Computed values

According to r2SCAN+D3(BJ)-ATM, a vanadium-on-Ti substitution in potassium metatitanate in Cmcm, #63 (1-in-6 replacement) (remark: doubtful: it includes the strain energy of another functional's geometry) has a substitution energy E$_{sub}$ of 1.93 eV. At the GGA-PBEsol level, Zn substituting for Si in B20 NiSi in P213 (1 in 16) shows a substitution energy E$_{sub}$ of -0.58 eV. At the r²SCAN level, Zn substituting for Al (site 2 of 2) in La5InAl4 in P4/mmm (1 in 16) shows a substitution energy E$_{sub}$ of 0.04 eV. At the GAM level, a Cs-on-Ba substitution (CsBa) (12-fold site) in Ba$_3$Ti$_4$O$_9$ in R$\bar{3}$m, #166 (1-in-6 replacement) (remark: doubtful: it includes the strain energy of another functional's geometry) shows a substitution energy E$_{sub}$ of 1.73 eV.